tin sesquiselenide (Sn2Se3) [Pnma, no. 62] was studied in optB86b-vdW (remark: doubtful: it includes the strain energy of another functional's geometry), where its formation energy from the elements equals -0.40 eV per atom. A Nb dopant on a Mo site (next to 8 Mo and 4 Ni) in Mo9PtNiCu [P4mm, no. 99] (substituted fraction x = 1/36) was studied in SCAN+rVV10 (remark: doubtful: it includes the strain energy of another functional's geometry), where its substitution energy equals -0.10 eV. A (100)-oriented surface of Co3Pd [I4/mmm, no. 139] (3.6 Å thick film) was studied in PBEsol+DMFT, where its calculated band gap equals 0.00 eV. SnGe4C [I-4m2] was studied in HISS, where its calculated band gap equals 0.00 eV. Neutral H in an interstitial position in Ca2MnNi4As3 [P-4m2, no. 115] (supercell size: 30 atoms, reference: pure elements) was studied in r²SCAN (remark: not the ground state), where its defect formation energy equals -0.31 eV. The (100) surface of BaPtAuBiSb [P21/m] (9.8 Å film) was studied in HSE06, where its density of states within about 0.2 eV of the Fermi energy equals 0.326 states/eV per atom. A (0001)-oriented surface of Sc4HfAl2 [R-3m, no. 166] (14.5 Å thick film) was studied in optB88-vdW, where its E_vac − E_F equals 2.88 eV. Within PBEsol, a (11-20)-oriented surface of Sc2BiSe [R3m, no. 160] (3.9 Å thick film) is found to have an E_vac − E_F of 4.04 eV.